{"formula": "LiCaCoH6", "sg": "F-43m", "case": "(110) surface, 9.4 Å film", "xc": "vdW-DF-C09", "calculated E_g (direct) [eV]": 1.779}